Calculated properties

Compound & System & Functional & Remark & Result \\
\hline
V_In near the Al2O3/In0.5Ga0.5As(110) interface & 2.6 Å toward the In0.5Ga0.5As interior from interface 2, at the lower (110) face of In0.5Ga0.5As against Al2O3, 4 As neighbour shell & HSE06 & one site in one model; one charge is only metastable; includes a wider rearrangement of the stack; the carrier is trapped on other atoms nearby; the defect moves or rebonds away from this site; not converged with the cell's size; a charge may be bound only by the small cell; an unsure charge correction; this method missed its lab check & (-2/-3) charge transition level above the VBM of In0.5Ga0.5As 0.57 eV; thermodynamic transition level (-2/-3), energy below the conduction band edge of In0.5Ga0.5As -0.05 eV; E_t − E_v (-2/-3), a-Al2O3 3.87 eV; trap level (-2/-3) below E_C of a-Al2O3 1.57 eV \\
interstitial H near the interface of pseudomorphic In0.5Ga0.5As on InP(001) & 7.0 Å into the InP from interface 1, bonded to 1 P at charge +1, bonded to 1 In at charge -1 & TASK & one site in one model; a metastable level in HSE06; its depth differs with its charge; the same calculation in HSE06 missed its lab check & (0/-1) charge transition level above the VBM of In0.5Ga0.5As 0.38 eV \\